Computed values

crystal  symmetry  case  functional  remark  result
triclinic Hg3STe2  P1  -  r2SCAN meta-GGA  -  reciprocal of the direction-averaged inverse hole effective mass 0.716 m_0
orthorhombic BaLaAgS3  Cmcm  -  r2SCAN meta-GGA  -  reciprocal of the direction-averaged inverse hole effective mass 0.669 m_0
tetragonal Na2ZnSnSe4  I-42m  at 2 GPa  r2SCAN meta-GGA  -  reciprocal of the direction-averaged inverse hole effective mass 0.608 m_0
tetragonal AuCd2GaS4  I-42m  -  DFT (PBEsol)  doubtful: the gap is so narrow that the bands may be inverted  reciprocal of the direction-averaged inverse hole effective mass 0.166 m_0
trigonal SnZnSSe  P3m1  +1% biaxial strain in the (0001) plane  TASK  -  reciprocal of the direction-averaged inverse hole effective mass 0.512 m_0
triclinic C16H4Cl4N4  P-1  +1% biaxial strain in the (010) plane  r2SCAN+D3(BJ)-ATM  doubtful  reciprocal of the direction-averaged inverse hole effective mass 1.186 m_0
BeMnS2  I-42d  -  WC  -  reciprocal of the direction-averaged inverse hole effective mass 1.352 m_0; maximum local spin moment 3.827 μB
triclinic Cu4P3S4  P-1  -  DFT (PBEsol)  -  reciprocal of the direction-averaged inverse hole effective mass 1.323 m_0
alpha-quartz GeO2  P3121  +1.5% uniaxial strain along [1-100]  GLLB-SC  doubtful  reciprocal of the direction-averaged inverse hole effective mass 4.864 m_0
monoclinic SnGe3Se3Te  Pm  +1.12% shear strain between [010] and [100]  rev-vdW-DF2  -  reciprocal of the direction-averaged inverse hole effective mass 0.344 m_0; strain energy Es 0.356 meV per atom; shear stress component 0.398 GPa
triclinic C32H30O8S2  P-1  -  vdW-DF-cx  -  reciprocal of the direction-averaged inverse hole effective mass 5.359 m_0
trigonal Mg3Zn3S2Se4  P3m1  at 4 GPa  r2SCAN meta-GGA  -  reciprocal of the direction-averaged inverse hole effective mass 0.467 m_0